DFT results

crystal	symmetry	system	functional	remark	result
ε-In$_{2}$S$_{3}$	-	hydrogen interstitial ($\mathrm{H_{i}}$)	HSE06	-	charge-state transition level (0/+1) referenced to the VBM 1.39 eV; charge-state transition level (0/+1) under the CBM 0.00 eV
LiNb$_{0.5}$Ta$_{0.5}$O$_{3}$	R3c	random alloy	r2SCAN	-	mean nearest-neighbour Nb–O distance 2.00 Å; mean nearest-neighbour Ta–O distance 2.00 Å
Hf$_{0.125}$Zr$_{0.875}$SiO$_{4}$	I4$_{1}$/amd	random alloy	HSE06	-	calculated band gap with SOC 6.48 eV; calculated smallest direct band-gap energy E$_{g}$,dir 6.74 eV; calculated bowing parameter b of the energy gap 0.59 eV
cubic SeZn	-	nitrogen on the selenium site adjacent to indium on the zinc site (NSe–InZn)	HSE06	shallow levels aren't counted	only thermodynamically stable charge state 0 e
strontium platinum oxide (Sr$_{2}$Pt$_{3}$O$_{8}$)	R$\bar{3}$m	(0001) slab, Sr termination above 3 O, from the bulk band edges	HSE06	-	IP 2.99 eV
thallium titanium fluoride (Tl$_{2}$TiF$_{6}$)	P$\bar{3}$m1	(10$\bar{1}$0) slab, Tl termination above F, from the bulk band edges	r2SCAN	-	IP 7.25 eV
Au3ScO6	P-1	N on O's site, site 2i at 0.32 0.65 0.67	r2SCAN with HSE06 band edges	-	zero-phonon energy for hole capture at a centre of charge -1 2.05 eV; relaxation energy for hole capture in charge state -1 0.74 eV; average phonon energy for hole capture in charge state -1 38 meV; lower bound to the Huang-Rhys S factor for hole capture at a centre in charge state -1 19.3; classical nonradiative hole-trapping barrier (defect charge -1 before capture) 0.57 eV; emission peak energy for radiative hole capture in charge state -1 1.30 eV
2H-YCuO2	P63/mmc	Mg on Y's site, in the growth that favours it most	r2SCAN with HSE06 band edges	further charges may be stable	midgap formation energy 0.23 eV